First-principles data

PbPd5 (R32, #155) / DFT (r2SCAN) / density: 12.65 g/cm3 / avg. NN distance rNN: 2.809 Å / unit-cell edge length a: 4.890 Å / unit-cell parameter c: 14.06 Å / average nearest-neighbor distance at the 12-coordinate Pb site: 2.841 Å
AlCuBr4 (I-4, #82), in the CuAlCl4 lattice / PET-MAD-S 1.6 (machine-learned potential) / wavenumber of the lowest-lying optical phonon at the Brillouin zone centre (negative if imaginary): 66.21 1/cm
AlInGaBAs4 (Pm) / vdW-DF2 / wavenumber of the lowest-lying optical phonon at the Brillouin zone centre (negative if imaginary): 52.63 1/cm
SnS2 (I4/mmm, #139) / rVV10 / density: 4.660 g/cm3 / avg. NN distance rNN: 2.771 Å / unit-cell edge length a: 3.816 Å / unit-cell parameter c: 17.89 Å / average S-site bond length (first coordination sphere): 2.769 Å; vs lab value: SnS2 (berndtite, P-3m1): density 4.5 g/cm³ (synthetic)
HfCaO3 (Imma, #74) / DFT (r2SCAN) / calculated bandgap: 4.69 eV
La3YO (Pm-3m), at 0.5 GPa / DFT (r2SCAN) / mean atomic volume: 27.8 Å3/atom
Zn2TaTi3 (P-3m1, #164) / PBEsol+SOC / D(E) averaged from about 0.2 eV below to about 0.2 eV above EF: 1.283 states/eV per atom
SrCaI4 (P2/m) / HSE06+D3 / mean atomic volume: 44.8 Å3/atom
Pt2LaMg2 (I4/mmm, #139) / HSE03 / D(E) averaged from about 0.2 eV below to about 0.2 eV above EF: 0.396 states/eV per atom
TiTaSi4 (Amm2, #38), in the ZrTiSi4 lattice / TM / D(E) averaged from about 0.2 eV below to about 0.2 eV above EF: 0.478 states/eV per atom
AgRhMoW (Pmmm, #47) / WC / D(E) averaged from about 0.2 eV below to about 0.2 eV above EF: 0.941 states/eV per atom / average band velocity magnitude at EF: 3.420 10⁵ m/s
CuWTi (P4/nmm, #129) / DFT-PBEsol / formation enthalpy: -0.14 eV/atom
ordered Cd0.8Zn0.2Se (I-4m2, #119) / DFT (r2SCAN) / CBM effective mass: 0.10 m_e
In4NP2As (R3m, #160), P = 4 GPa / DFT-PBEsol / wavenumber of the lowest-lying optical phonon at the Brillouin zone centre (negative if imaginary): 30.36 1/cm
AlIn5P6 (Pmm2, #25) / DFT (r2SCAN) / density: 4.393 g/cm3 / avg. NN distance rNN: 2.492 Å / unit-cell edge length a: 4.123 Å / lattice parameter b: 12.39 Å / unit-cell parameter c: 5.825 Å / average nearest-neighbor distance at the 4-coordinate P site: 2.527 Å
GaIn3Mg2O8 (R-3m, #166) / DFT (LDA) / hole effective mass mh* harmonically averaged over directions: 1.308 m_e